First-principles data

compound, symmetry, experimental value, method, incompressibility [GPa]
ordered CdS0.6Se0.2Te0.2, R3m, -, PET-OMat-S (machine-learned potential), 46
SrCaTi2O6, Fm-3m, -, DFT (r2SCAN), 192
CaCdZnSb2, P3m1, -, PET-MAD-S 1.6 (machine-learned potential), 44
InN, F-43m, "InN (wurtzite, P63mc): bulk modulus 125.5 GPa (X-ray diffraction)", PET-OMat-S (machine-learned potential), 120
BiAsSb6Se12, Pm, -, MACE-MPA-0+D3(BJ) (machine-learned potential), 36
ZnTe, F-43m, bulk modulus 51 GPa (zincblende), DFT (r2SCAN), 50
Ir2PtAl4, C2/m, -, MACE-MPA-0 (machine-learned potential), 93
ordered Mg0.5Zn0.5HfO3, R3, -, DFT-PBE, 163
ordered YSc0.5Al0.5N2, R3m, -, DFT-PBE, 179
Li6CdCl8, Fm-3m, -, PBEsol+D3(BJ), 36
Ge7C, P-43m, -, DFT-PBE, 74
LaScTa2O8, C2, -, DFT (LDA), 164
KAuO2, P21/c, -, DFT-PBEsol, 62
Nb3CN2, Immm, -, PET-MAD-S 1.6 (machine-learned potential), 274
CdHg5Se5S, Pm, -, SevenNet-0+D3(BJ) (machine-learned potential), 41
NbWMo2, Cmmm, -, DFT-PBEsol, 264
CaZnCu4, Cmmm, -, PET-MAD-S 1.6 (machine-learned potential), 89
Ag9Ga2Sn, P-3m1, -, PET-MAD-S 1.6 (machine-learned potential), 75
ordered K0.5Na1.5Ga3, I4mm, -, PET-MAD-S 1.6 (machine-learned potential), 31
ordered PdPtSi0.5Ge1.5, I4mm, -, PET-OMAD-S (machine-learned potential), 153
Ga3Se2S, Cm, -, PET-MAD-S 1.6+D3(BJ) (machine-learned potential), 34
ordered Sn0.75Ge0.25Te, Pm-3m, -, DFT-PBEsol, 49
Mg4ZnO5, Immm, -, rigid-ion Morse (force field), 172
ZrMoTe8, P422, -, PET-OMAD-S (machine-learned potential), 35